formula, space group, system, method, remark, result
alpha-quartz SiO2, "P3_221, no. 154", "nearest-neighbor S_O–V_Si pair, charge +1, spin 1/2, about C1 symmetry, nucleus: O with 1 Si at 1.59 Å, 2.07 Å from the atom with the most spin", r2SCAN on HSE06 geometries, "this charge is never the stable one; the sign means little, as η is near 1", oxygen-17 quadrupole coupling constant (QCC) -5.04 MHz
monoclinic ZrO2, P21/c, "Ta on Zr's site, charge 0, spin 1/2, about C1 symmetry, nucleus: O with 1 Ta at 2.12 Å and 3 Zr at 2.16 to 2.27 Å, 2.12 Å from the atom with the most spin", HSE06, "the sign means little, as η is near 1", oxygen-17 quadrupole coupling constant (QCC) 1.10 MHz; asymmetry parameter of the electric-field-gradient (EFG) tensor 0.97
hafnon (HfSiO4), -, "nearest-neighbor Si_Hf–Si_Hf pair, charge -1, spin 1/2, about C1 symmetry, nucleus: O with 2 Si at 1.60 to 1.63 Å, 2.75 Å from the atom with the most spin", r2SCAN on HSE06 geometries, this charge is never the stable one, oxygen-17 quadrupole coupling constant (QCC) -5.24 MHz; integrated spin magnetization in the atom's Voronoi volume 0.059 electrons
HfZrO4, Pc, "La on Zr's site next to La on Zr's site, polar orthorhombic phase, Hf and Zr in alternate (001) planes, charge -1, spin 1/2, about C1 symmetry, nucleus: O with 1 O at 2.06 Å, 1 Hf at 2.08 Å, 1 Zr at 2.12 Å and 1 La at 2.30 Å, with the most spin", r2SCAN on HSE06 geometries, this charge is never the stable one, oxygen-17 quadrupole coupling constant (QCC) -7.87 MHz; integrated spin magnetization in the atom's Voronoi volume 0.486 electrons
rutile SnO2, P42/mnm, "Mn on Sn's site, charge 0, spin 3/2, about D2h symmetry, nucleus: O with 3 Sn at 2.05 to 2.07 Å, 3.8 Å from the atom with the most spin, mean of 4 alike", r2SCAN on HSE06 geometries, -, oxygen-17 quadrupole coupling constant (QCC) 6.31 MHz; integrated spin magnetization in the atom's Voronoi volume 0.005 electrons
rutile GeO2, "P4_2/mnm, no. 136", "Mn_Ge, charge -1, spin 2, about D2h symmetry, nucleus: O with 3 Ge at 1.86 to 1.93 Å, 3.45 Å from the atom with the most spin, mean of 4 alike", r2SCAN on HSE06 geometries, -, oxygen-17 quadrupole coupling constant (QCC) 7.77 MHz; integrated spin magnetization in the atom's Voronoi volume 0.003 electrons
anatase TiO2, "I4_1/amd, no. 141", "Cr_Ti, charge +1, spin 1/2, about Cs symmetry, nucleus: O with 2 Ti at 1.93 to 1.96 Å and 1 Cr at 1.98 Å, 1.98 Å from the atom with the most spin", r2SCAN on HSE06 geometries, -, oxygen-17 quadrupole coupling constant (QCC) -2.78 MHz; integrated spin magnetization in the atom's Voronoi volume -0.014 electrons
alpha-Al2O3, "R-3c, no. 167", "nearest-neighbor C_O–Ga_Al pair, charge -1, spin 1/2, about C1 symmetry, nucleus: O with 3 Al at 1.85 to 1.93 Å and 1 Ga at 1.94 Å, 3.01 Å from the atom with the most spin", r2SCAN on HSE06 geometries, -, oxygen-17 quadrupole coupling constant (QCC) 2.22 MHz; integrated spin magnetization in the atom's Voronoi volume 0.015 electrons